HSE06 run on monoclinic Al2Te4O11 in Pc, no. 7 finished: ΔEf = -1.60 eV atom⁻¹
Boltzmann equation in r2SCAN, with Ca's mass set to 87.6 run on CaMg5O6 in C2/m, temperature: 300, mass of: Ca, mass: 87.6 finished: orientation-averaged phonon thermal conductivity at room temperature from the Boltzmann transport equation using r²SCAN and a modified mass for one element = 10.47 W/(m K), largest eigenvalue of κ_lat (r2SCAN, phonon BTE, T = 300 K, one element's mass altered) = 11.29 W/(m K), r2SCAN BTE phonon thermal conductivity κph in the direction of poorest heat conduction at room temperature, with one element assigned a different mass = 9.62 W/(m K), ratio of maximum to minimum directional lattice thermal conductivity at room temperature from the Boltzmann transport equation with r2SCAN and an altered atomic mass for one element = 1.17, isotopically pure average lattice thermal conductivity at room temperature (r2SCAN, BTE, one element's mass changed) = 10.72 W/(m K), mean relative phonon linewidth at room temperature (BTE, r2SCAN, one element's mass changed) = 1.40 %
r2SCAN+rVV10 run on tetragonal MgTiIn2 in P4/mmm, no. 123 finished: ΔEf = -0.22 eV atom⁻¹
r2SCAN run on orthorhombic Fe14GaGe in Cmmm, no. 65 finished: mass density = 8.02 g/cm3, energy above the lowest-energy combination of other phases = 28 meV atom⁻¹, cohesive energy (E_coh) = 4.54 eV atom⁻¹, DOS at the Fermi level = 0.53 per eV per atom
r2SCAN run on monoclinic Hf3ZrN2 in C2/m, no. 12 finished: net magnetization = 0.00 μB/atom
r2SCAN+rVV10 run on trigonal TiVSnC in P-3m1, no. 164 finished: B0 = 154 GPa
an optimally tuned hybrid (PBE-based, with a spin-orbit correction) run on tetragonal Ta9VO25 in I-4, no. 82 finished: offset of the lowest direct gap above the band gap, calculated with the optimally tuned hybrid = 0.10 eV
r2SCAN run on orthorhombic Zr5Si2Sb2 in Cmce, no. 64 finished: root-mean-square band velocity at EF = 2.66 10⁵ m/s, a-axis plasma energy ħω_p = 2.11 eV, plasma frequency along the b axis = 2.08 eV, ħω_p,c = 1.75 eV
r2SCAN run on hexagonal Zr4SiC3 in P63/mmc, no. 194 finished: mass density = 6.06 g/cm3, energy above the lowest-energy combination of other phases = 54 meV atom⁻¹, cohesive energy (E_coh) = 7.23 eV atom⁻¹, DOS at the Fermi level = 0.24 per eV per atom
r2SCAN+rVV10 run on orthorhombic ZrSnSe4 in Imm2, no. 44 finished: average volume per atom = 26.5 Å3/atom
r2SCAN+rVV10 run on tetragonal KBa2Bi2O7 in I4mm, no. 107 finished: net magnetization = 0.00 μB/atom
r2SCAN+rVV10, harmonic run on tetragonal Nb3Te2 in I4/mmm, no. 139 finished: lowest r2SCAN phonon frequency at zone-boundary points q = G/2 (negative if imaginary) = 15 1/cm, r2SCAN frequency of the highest-lying Γ phonon before the LO-TO correction = 269 1/cm, lowest Γ-point optical phonon frequency (r2SCAN, negative if imaginary) = 50 1/cm, mean vibrational frequency from the r²SCAN functional = 150 1/cm, DFT-r2SCAN zero point energy = 27.8 meV atom⁻¹, upper bound over lower bound of the lowest forbidden phonon frequency range (DFT-r2SCAN, 1 if there is none) = 1.11
r2SCAN run on orthorhombic CdAl4As4Se in Imm2, no. 44 finished: modulus of rigidity = 37 GPa, Young modulus = 94 GPa
r2SCAN run on tetragonal HfGeSe in P4/nmm, no. 129 finished: ratio of the second-largest to the largest principal plasma energy = 1, flat-surface absorptance averaged over the solar spectrum = 54 %, luminous transmittance in daylight (200 nm film) = 0.00 %, −ε′/ε″ (555 nm) = 0.00, optical reflectivity at a wavelength of 555 nm = 42 %, reflectivity difference ΔR between polarisations at λ = 555 nm = 5 points
r2SCAN run on Zr4NiZn in P4/mcc finished: net magnetization = 0.00 μB/atom
r2SCAN run on tetragonal Li2TcF6 in P42/mnm, no. 136 (remark: the magnetic order is undecided) finished: net magnetization = 0.00 μB/atom